DFT results

1. Rb2NaAuH6 [I4/mmm]: PET-MAD-S 1.6 (machine-learned potential) (remark: without LO-TO splitting) highest zone-center phonon 2189 cm⁻¹
2. Cs3KO8 [C2]: SevenNet-l3i5 (machine-learned potential) (remark: without LO-TO splitting) highest zone-center phonon 1139 cm⁻¹
3. YAlB2O6 [R-3]: SevenNet-0 (machine-learned potential) (remark: without LO-TO splitting) highest zone-center phonon 1216 cm⁻¹
4. Pb2Y [I4_1/amd, No. 141]: LDA (remark: without LO-TO splitting) highest zone-center phonon 128 cm⁻¹
5. MgSb2O6 [C2/m]: PBEsol (remark: without LO-TO splitting) highest zone-center phonon 793 cm⁻¹
6. Al2Cu2SeTe3 [C2, No. 5]: SevenNet-0 (machine-learned potential) (remark: without LO-TO splitting) highest zone-center phonon 323 cm⁻¹
7. CGa2Ti6 [Fm-3m, No. 225]: MACE-MPA-0 (machine-learned potential) (remark: without LO-TO splitting) highest zone-center phonon 518 cm⁻¹
8. ErMg3Te4 [Cmmm, No. 65]: PET-OMat-S (machine-learned potential) (remark: without LO-TO splitting) highest zone-center phonon 233 cm⁻¹
9. Al4Ga3P6Sb [R3m, No. 160]: PET-MAD-S 1.6 (machine-learned potential) (remark: without LO-TO splitting) highest zone-center phonon 472 cm⁻¹
10. Ag2CoW [Cmcm, No. 63]: MACE-MPA-0 (machine-learned potential) (remark: without LO-TO splitting) highest zone-center phonon 229 cm⁻¹
11. Pt3CuZn4 [Cmcm]: PET-OMat-S (machine-learned potential) (remark: without LO-TO splitting) highest zone-center phonon 215 cm⁻¹
12. L12 YPt3 [Pm-3m]: rev-vdW-DF2 (remark: without LO-TO splitting) highest zone-center phonon 200 cm⁻¹